First-principles data

DFT (r2SCAN) run on amorphous In-Ga-Zn-O (In:Ga:Zn = 5:1:6), Ga atom (neighbours O at 1.86, 1.86 and 1.87 Å; H at 1.59 Å; nearest metal In at 3.06 Å; 1.59 Å from the defect) at an O vacancy holding one H (charge -1; as H on metal; the missing O was bonded to 1 In, 1 Ga and 1 Zn; nearest metals Ga at 1.6 Å, In at 2.2 Å, Zn at 2.9 Å, In at 3.3 Å and In at 3.5 Å) (remark: not checked against measurements; a learned potential made the glass; it may ionize in a larger cell; metals trap two of the electrons, and in HSE06 such forms are almost never as stable as charge +1; without the cell's charged background, about 0.2 eV higher per unit of positive charge; with the core hole its sign may differ) finished: Ga 1s BE shift (initial state only) vs. mean Ga BE of the defect-free film = 0.24 eV, initial-state Ga 1s core-level binding energy shift relative to the same atom in the defect-free structure = 0.43 eV
r²SCAN-D4//ωB97X-D3(BJ) run on gas-phase dissociative ionization e⁻ + 4-NCC6H4NH2 → C6H6N⁺ (SMILES Nc1cc[c]cc1) + CN + 2 e⁻, parent molecule: 4-aminobenzonitrile finished: thermochemical threshold E_th(0 K) = 13.25 eV
B2GP-PLYP-D3(BJ)//ωB97X-D3(BJ) run on the gas-phase dissociative ionization e⁻ + W(CO)3(PH3) → W(CO)2(PH3) + CO⁺ + 2 e⁻ (remark: not checked against measurements) finished: thermochemical threshold E_th(0 K) = 16.46 eV
LC-ωPBE-D3(BJ)/SMD//B3LYP-D4 run on In–As bond oxidation in InCl2(H2O)-AsH2 (InAs cluster model) by aqueous Br2, etchant conc. 1 M, single-step oxidation, 3 added explicit H₂O (remark: this method missed its lab check; no saddle was found, so a constrained structure stands in for it; in ωB97M-V/SMD it lies below a neighboring minimum, so is no barrier from that side; includes the metal's uptake of water; the metal may hold too few waters) finished: ΔG(separated reactants → TS, 25 °C) for concerted formation of In–Br and As–Br and cleavage of In–As and Br–Br = 10.2 kJ mol⁻¹